First-principles data

According to HSE06, C₆H₁₁Cl₃O₂ (P2₁, no. 4) has a computed band gap of 7.16 eV.
According to HSE06, Sr₃CaFe₄O₁₂ (P4/mmm, no. 123) has a computed band gap of 0.00 eV.
According to r2SCAN+rVV10, SrAgSCl (R-3m, no. 166) has a computed band gap of 2.12 eV.
At the HSE06 level, Ba₃BiPd₂O₉ (C2/c, no. 15) shows a computed band gap of 0.00 eV.
At the HSE06 level, HgSe (P42/mnm) shows a computed band gap of 0.00 eV. When HgSe (F-43m) is measured, the band gap is 0.0 eV (zero-gap material).
At the r2SCAN level, KCuTiTeSeS (P2₁/m, no. 11) shows a computed band gap of 0.16 eV.
According to HSE06, RbLi₂TeI (I4mm, no. 107) has a computed band gap of 3.48 eV.
At the HSE06 level, TlCuTc₂O₈ (C2/m, no. 12) shows a computed band gap of 1.38 eV.
At the GW (G0W0 from r2SCAN) level, BaAl₂Sb₂O₇ (R32, no. 155) shows a computed band gap of 5.70 eV.
According to HSE06, Sr₄CoO₆ (R-3c, no. 167) has a computed band gap of 2.75 eV.
According to HSE06, NaCrPaS4 (Imma) has a computed band gap of 0.32 eV.
At the HSE06 level, KHgNiCl₆ (C2, no. 5) shows a computed band gap of 0.56 eV.
At the HSE06 level, CsMo3O8 (P-3m1) shows a computed band gap of 2.23 eV.
According to r2SCAN, Ti₂CuZn₆ (Cmmm, no. 65) has a computed band gap of 0.00 eV.
At the r2SCAN level, SrSn₂ (P-3m1, no. 164) shows a computed band gap of 0.00 eV.
According to r2SCAN, V₄Fe₅Ga (P4/mmm, no. 123) has a computed band gap of 0.00 eV.